initially clean Pt(111) after adsorption of 15.0 O atoms per nm², simulation cell with a 0.80 nm² cross-section parallel to the surface by r2SCAN+rVV10 (remark: a rebuilt layer, which a real surface needn't reach; from a provisional projection; r2SCAN+rVV10's magnetism here may be an artefact) => mean ICOHP of the intact back bonds to Pt before the modification (lifted surface Pt bonded to 4 O of the added atoms) -1.17 eV, mean ICOHP of the intact back bonds to Pt after the modification (lifted surface Pt bonded to 4 O of the added atoms) -0.24 eV
dried amorphous SiO2, with strained, exposed Si and 1.4 free OH per nm², reaction O-H* + GeH4 → O-GeH3* + H2, 1.45 nm² cell by HSE06-D3(BJ)//r2SCAN+rVV10 (remark: r2SCAN+rVV10 missed its lab check on barriers; one patch of a glass that a learned potential made; the slab has a lower form) => activation barrier (from the adsorbed state) 2.02 eV, transition-state energy (relative to the separated reactants) 1.62 eV
gaseous SnF(NH2)3, name: triamidofluorotin by ωB97M-V//ωB97X-D3(BJ) (remark: not checked against measurements) => vertical ionization energy 10.17 eV, adiabatic ionization energy 8.99 eV, adiabatic electron affinity 0.51 eV, anion vertical detachment energy 2.09 eV
polar orthorhombic (space group No. 29) ZrO2 with Si on 3.12% of cation sites and uncompensated V_O on 3.12% of the O sublattice, zero pressure, one Zr31SiO62 SQS by r2SCAN+rVV10 => effective coordination number of Si 5.5, mean bond length of Si 1.811 Å, effective coordination number of Zr 6.4, mean bond length of Zr 2.141 Å, effective coordination number of O 3.3, mean bond length of O 2.118 Å
gaseous BFBr, name: bromofluoroboron by ωB97X-D3(BJ) => zero-point energy 0.145 eV
Ag in place of one Ru atom in the top plane of the Ru(10-10) surface by BEEF-vdW on rescaled rev-vdW-DF2 geometries (remark: the same calculation in rev-vdW-DF2 missed its lab check on pure metals) => substitution energy (Ag taken from solid Ag, Ru returned to solid Ru) 0.06 eV, segregation energy (from the like site 4.6 Å deep, negative if this site is favored) -1.76 eV
the gas-phase dissociative ionization e⁻ + CoHCl2 → CoHCl + Cl⁺ + 2 e⁻ by B2GP-PLYP-D3(BJ)//ωB97X-D3(BJ) (remark: not checked against measurements; spin-contaminated) => thermochemical threshold energy at 0 K 15.25 eV
amorphous-phase InGaZnO4, O atom (bonded to 2 In, 1 Ga and 1 Zn; 3.11 Å from the defect) at an O vacancy holding two H (charge 0; as two H on metals; the missing O was bonded to 2 In, 1 Ga and 1 Zn; nearest metals Ga at 2.1 Å, In at 2.2 Å, Zn at 2.3 Å, In at 2.5 Å and Zn at 3.2 Å) by HSE06 on r2SCAN geometries (remark: such values missed their lab check; a learned potential made the glass; the sign means little, as η is near 1) => quadrupole coupling C_Q of ¹⁷O 2.25 MHz
the reaction CH3CH* → CH3* + CH* on Co/Si-terminated CoSi(100) by harmonic transition-state theory on optB88-vdW//rev-vdW-DF2 (remark: the same calculation in rev-vdW-DF2 missed its lab check on barriers) => log10 of the forward rate constant in s⁻¹ (200 °C) 1.6, log10 of the forward rate constant in s⁻¹ (300 °C) 3.7, log10 of the forward rate constant in s⁻¹ (400 °C) 5.2, log10 of the backward rate constant in s⁻¹ (300 °C, per site at unit coverages) 4.1
Mo self-adatom on Mo(110) with 25 at.% Ir in the outermost layer by transition-state theory on RPBE with r2SCAN+rVV10's prefactor (remark: not checked against measurements; the added element's arrangement is assumed; the prefactor is assumed, and may be tenfold off) => rate per path of exchange with a surface atom (25 °C) 1e-16 s⁻¹, rate per path of exchange with a surface atom (100 °C) 5.4e-11 s⁻¹, rate per path of exchange with a surface atom (250 °C) 0.00018 s⁻¹, rate per path of exchange with a surface atom (400 °C) 0.76 s⁻¹
gas-phase reaction HfCp2Cl2 + cyclo[OSiH2OSiH2OSiH2] → Hf(OSiH2OSiH2OSiH2Cl)Cp2Cl, second reactant: a molecular model of a siloxane ring of three Si; surface modeled: silica by PW6B95-D3(BJ)//ωB97X-D3(BJ) (remark: not checked against measurements) => activation enthalpy at 298 K (from separated reactants, singlet path) 76.0 kJ/mol
a-GaZnO (Ga:Zn = 1:2), O atom (bonded to 1 Ga and 2 Zn; 2.59 Å from the defect) at interstitial H (charge -1; as H on metal; nearest metals Ga at 1.5 Å, Zn at 2.2 Å, Zn at 2.3 Å, Zn at 2.9 Å and Zn at 3.4 Å) by HSE06 on r2SCAN geometries (remark: such values missed their lab check; a learned potential made the glass; usually not the lowest form at this charge) => quadrupole coupling C_Q of ¹⁷O 4.68 MHz
the reaction RhCl* → Rh* + Cl* on Si-terminated MnP-type RhSi(011) (axes b < a < c) by r2SCAN+rVV10//rev-vdW-DF2 (remark: this method puts whole depositions too far uphill) => reaction energy (each species adsorbed separately) 0.08 eV
H transfer to the surface (SiH3Cl* → SiH2Cl* + H*) on the Si-terminated (112) slab of tetragonal MoSi2 with a preadsorbed F layer of 14.5 atoms nm⁻², 1.24 nm² of surface per periodic cell by harmonic transition-state theory on rev-vdW-DF2 (remark: this method missed its lab check on clean surfaces' barriers; the surface itself rearranges; the layer has a lower arrangement that the search missed; the layer rearranges into a higher form than its reference, and a lower one may exist; may include a further rebuilding of the surface) => log10 of the forward rate constant in s⁻¹ (200 °C) -2.2, log10 of the forward rate constant in s⁻¹ (300 °C) 0.3, log10 of the forward rate constant in s⁻¹ (400 °C) 2.1
m-ZrO2(-111) hydroxylated with 4.5 bridging OH nm⁻², reaction O-H* + HfCp(NMe2)3 → O-Hf(C5H5)(NMe2)2* + HNMe2 (HfCp(NMe2)3 = (cyclopentadienyl)tris(dimethylamido)hafnium), cell footprint 1.33 nm² by ωB97M-V//r2SCAN+rVV10 (remark: r2SCAN+rVV10 missed its lab check on barriers; a lower, reacted state exists; includes a rearrangement of the surface) => activation barrier (from the adsorbed state) 0.19 eV
monoclinic Ga2O3, Be diffusing interstitially, path: the lowest for long-range travel along one line, charge +2 by HSE06 (remark: not checked against measurements) => lowest principal value of the saddle's elastic dipole less the ground state's orientation average (positive if it expands the crystal) -1.4 eV, middle principal value of the saddle's elastic dipole less the ground state's orientation average (positive if it expands the crystal) 1.7 eV, highest principal value of the saddle's elastic dipole less the ground state's orientation average (positive if it expands the crystal) 6.2 eV
gas-phase DEA channel CF3SF5 + e⁻ → SF5⁻ + CF3, parent molecule: trifluoromethylsulfur pentafluoride by B2GP-PLYP-D3(BJ)//ωB97X-D3(BJ) (remark: not checked against measurements) => thermochemical threshold energy at 0 K -1.42 eV
Ti(CH2)* on γ-TiAl(110) with Al termination by RPBE//rev-vdW-DF2 (remark: the same calculation in rev-vdW-DF2 missed its lab check) => formation energy (against Ti(s), CH4(g) and H2(g)) 1.10 eV
Al self-adatom on Al(111) with 25 at.% Zn in the outermost layer by transition-state theory on RPBE with r2SCAN+rVV10's prefactor (remark: not checked against measurements; a lower route may have been missed; the added element's arrangement is assumed; only a scale, as the barrier is under 3 kT) => rate per path of hopping in the easiest direction (400 °C) 2.2e+11 s⁻¹
a-InZnO (In:Zn = 1:5), Zn atom (bonded to 5 O; to 4 O without the defect; 2.57 Å from the defect) at interstitial H (charge +1; as a hydroxyl; nearest metals Zn at 2.4 Å, Zn at 2.5 Å, Zn at 2.6 Å, Zn at 2.6 Å and Zn at 2.7 Å) by r²SCAN (remark: not checked against measurements; a learned potential made the glass; includes a lasting rearrangement of the glass; without the cell's charged background, about 0.2 eV higher per unit of positive charge; with the core hole its sign may differ) => initial-state Zn 1s binding-energy shift (relative to its element's mean in the defect-free film) -0.18 eV, initial-state Zn 1s binding-energy shift (relative to the same atom without the defect) 0.07 eV
rutile SnO2 (space group P42/mnm), C on O's site, charge -1, spin 1/2, about C2v symmetry by HSE06 => net spin on all the C atoms 0.89 electrons, net spin on all the O atoms 0.11 electrons, net spin on all the Sn atoms 0.01 electrons
bixbyite In2O3 (space group Ia-3), Ge on In's site next to Si on In's site, charge +2, on the In site with 6 O at 2.13 to 2.23 Å, atom: Ge with 5 O at 1.82 to 2.10 Å, part of the defect by r2SCAN ΔSCF (remark: such values missed their lab check) => core-level Ge 2p binding-energy shift (relative to Ge on In's site at charge +1) 0.30 eV, initial-state part of the Ge 2p shift (relative to Ge on In's site at charge +1) 0.28 eV, final-state (screening) part of the Ge 2p shift (relative to Ge on In's site at charge +1) 0.02 eV
saturated AlN(10-10) with one Al–NH2 bond per topmost Al and one N–H bond per topmost N, band of the N-H stretch of hydrogen-bonded NH2 bonded to Al (one mode per cell) at the reacting site after the step N-H* + SiMe3(NMe2) → N-SiMe3* + HNMe2, cell covering 0.9 square nanometres by rev-vdW-DF2 (remark: not checked against measurements; the product may have lower forms) => infrared intensity (per cell, field normal to the surface) 0.8 km/mol
amorphous Al2O3 with 7.2 OH per nm², reaction C4H12NOSi* + H2 → C4H13NOSi + H* at a full inhibitor layer of bis(dimethylamino)dimethylsilane (bound by SiMe2(NMe2)2 + H* → SiC4H12N* + C2H7N; 1.8 per nm²), 1.11 nm² cell by rev-vdW-DF2//r2SCAN+rVV10 (remark: r2SCAN+rVV10 missed its lab check on layers' densities and losses; an unconfirmed saddle; one patch of a glass that a learned potential made; the slab has a lower form) => activation barrier (from the adsorbed state) 1.87 eV, transition-state energy (relative to the separated reactants) 1.80 eV
Sr2Pb3 (space group P4/mbm, tetragonal), after r2SCAN structural relaxation by HSE06 => mean Fermi velocity 7.47 ×10⁵ m/s
polar orthorhombic (Pca21) Hf0.5Zr0.5O2 with In on 12.5% of the cation sites and Nb on 12.5% of the cation sites, stress-free, one quasi-random Hf12Zr12In4Nb4O64 cell, uniform polarization reversal with the polar and spacer layers swapping roles by HSE06 on r2SCAN+rVV10 geometries (remark: another path to the same state is lower) => computed band gap (at the transition state) 4.97 eV
amorphous In-Ga-Zn oxide (In:Ga:Zn = 5:1:3), O atom (bonded to 2 In and 2 Zn; 3.29 Å from the defect) at an O vacancy (charge 0; the missing O was bonded to 1 Ga and 2 Zn; nearest metals Ga at 1.6 Å, Zn at 1.7 Å, Zn at 1.8 Å, In at 3.0 Å and Ga at 3.4 Å) by HSE06 on r2SCAN geometries (remark: such values missed their lab check; a learned potential made the glass) => quadrupole coupling C_Q of ¹⁷O -1.75 MHz
the gas-phase reaction LiCp + H2O → Li(OH) + CpH by ωB97M-V//PBE0-D3(BJ) (remark: not checked against measurements; the saddle lies below the separated products; the barrier from the reactants' complex may be much higher) => activation enthalpy at 298 K (one step, from separated reactants) 41.7 kJ/mol, Gibbs energy of activation at 298 K and 1 bar (one step, from separated reactants) 76 kJ/mol, Gibbs energy of activation at 500 K and 1 bar (one step, from separated reactants) 100 kJ/mol, Gibbs energy of activation at 700 K and 1 bar (one step, from separated reactants) 123 kJ/mol
Mo native oxide, modeled as a-MoO3 with 4.1 OH/nm², reaction O-H* + MoO2Cl2 → O-MoO2Cl* + HCl at a full inhibitor layer of butylphosphonic acid (bound by BuPO3H2 + OH* → PC4H10O3* + H2O; 3.4 per nm²), less one molecule per cell,, 1.46 nm² slab cell, gas phase at 10 Pa by transition-state theory on HSE06-D3(BJ)//r2SCAN+rVV10 (remark: not checked against measurements; from a constrained structure, not a true saddle; one patch of a glass that a learned potential made; the products lie above the transition state; the reference layer relaxed to a lower form; with estimated vibrations) => Arrhenius activation energy of the reaction from the adsorbed state (400 °C) 1.07 eV, log10 of the rate constant of the reaction from the adsorbed state in s⁻¹ (400 °C) 5.2, log10 of the reaction probability per collision (400 °C) -7.0
InAl7N8 (space group Cm, monoclinic), substitutional Si impurity at the N site, ordered alloy, 2a site coordinated by 4 Al at an average distance of 1.94 Å, Δμ_Si = -2.71 eV and Δμ_N = -0.2 eV relative to the elemental phases by r2SCAN with HSE06 band edges (remark: an unsure finite-size correction; not checked against measurements) => formation energy with Fermi level at valence band top (charge +5) 2.50 eV, formation energy with Fermi level at valence band top (charge +3) 5.27 eV
gas-phase reaction CH2F2 → CH2F + F by PBE0-D3(BJ) (remark: not checked against measurements) => reaction enthalpy at 298 K 485.0 kJ/mol, reaction entropy at 298 K and 1 bar 143 J/(mol K)
initially clean Au(100) after adsorption of 17.8 Br atoms per nm², removal of one surface atom as AuBr(g), simulation cell with a 1.34 nm² cross-section parallel to the surface by r2SCAN+rVV10 (remark: not checked against measurements; a rebuilt layer, which a real surface needn't reach; an upper bound) => removal energy (at the easiest site found, with any ligands taken from the surface) 2.07 eV